Calculated properties

* triclinic C18H17BrO2S (P-1): r2SCAN+rVV10 shifted to the HSE06 gap refractive index at long wavelengths 1.81, electronic permittivity 3.29, refractive index at 589 nm 1.86, birefringence at long wavelengths 0.240, birefringence at 589 nm 0.271, Abbe number 22